Al2Te3 (C2/m); G0W0 with spin-orbit coupling; calculated bandgap: 2.38 eV [expt.: Al2Te3 (phase not stated): band gap 2.5 eV]
Be27PoS26 (F-43m); r2SCAN; net spin moment: 0.00 μB/atom
InRh2Ti (I4/mmm); r2SCAN; compression modulus: 196 GPa
CuSbZr (F-43m); r2SCAN; net spin moment: 0.00 μB/atom
AsClMg2 (R-3m); HSE06+D3; net spin moment: 0.00 μB/atom
Al3CuO6 (R-3), (11-23) surface; r²SCAN+U; surface formation energy: 1.80 J/m²
BiO48Sn4V15 (P1); r2SCAN; mass density: 3.64 g/cm³; formation energy ΔEcp relative to the most competing phases: 70 meV per atom; cohesive energy: 5.47 eV/atom
AsCuLi2S4 (I-4), (100) surface; r2SCAN; surface formation energy: 0.47 J/m²
Al2LiNO2 (Cmc2_1); r²SCAN+rVV10; self-trapping energy of the hole polaron: 0.17 eV; energy of the self-trapped hole level above the valence band maximum: 1.49 eV
Bi17O34W3 (P1); r²SCAN+U; volume: 16.2 Å³ per atom
In13N8 (R3m); r²SCAN+rVV10; formation energy per atom: -0.08 eV/atom
HMg8N6Na2P8RbTh6 (R3m); r²SCAN+rVV10; formation energy per atom: -1.28 eV/atom